DFT results

formula	method	remark	thermochemical threshold energy at 0 K [eV]
gas-phase electron–BHBr₂ collision process yielding the BBr₂⁺ fragment ion, a neutral H atom and 2 free electrons	r²SCAN-D4//ωB97X-D3(BJ)	not checked against measurements	11.41